First-principles data

Q: What does r2SCAN meta-GGA give for Eu4As2O (I4/mmm)?
A: The shear modulus is 35 GPa and the Young's modulus is 87 GPa.

Task: estimate the r2SCAN+rVV10 result for KSO2Br (Pmmn).
Answer: shear modulus 5 GPa and Young's modulus 14 GPa

Q: What does r2SCAN meta-GGA give for Co7Ni5 (Pmm2)?
A: The shear modulus is 91 GPa and the Young's modulus is 239 GPa.

Task: estimate the r2SCAN meta-GGA result for Y3Co4B4N3 (I4/mmm).
Answer: shear modulus 115 GPa and Young's modulus 293 GPa

Task: estimate the r2SCAN meta-GGA result for RbCu2Sb2 (C2/m).
Answer: shear modulus 17 GPa and Young's modulus 44 GPa

Q: What does r2SCAN meta-GGA give for ZrAs2 (Pnma)?
A: The shear modulus is 76 GPa and the Young's modulus is 188 GPa.

Task: estimate the r2SCAN+rVV10 result for GaAlTe3 (Cc).
Answer: shear modulus 20 GPa and Young's modulus 49 GPa

Task: estimate the r2SCAN meta-GGA result for LiSr2NiN2 (P42/mnm).
Answer: shear modulus 35 GPa and Young's modulus 89 GPa